formula	case	method	remark	reaction energy per molecule relative to the uncoated surface and gas-phase molecules (negative = favorable) [eV]
bare Cu(111) substrate	ordered monolayer of the amine C6H7N (R-NH2 → RNH2*, R = phenyl), 5.21 × 10¹⁴ molecules/cm², 2 per cell	optB88-vdW on rev-vdW-DF2 geometries	not checked against measurements; not every molecule is bonded to the surface	-0.82